DFT results

Formula	Symmetry	Theory	Density of states within about 0.4 eV of the Fermi energy [states/eV per atom]	Enthalpy of mixing ΔH_mix from the Amm2 end members CaLaGaSi and CaLaAlSi [meV per atom]
Ca3La3Al2GaSi3	C2, #5	HSE06 hybrid DFT	0.399	0.725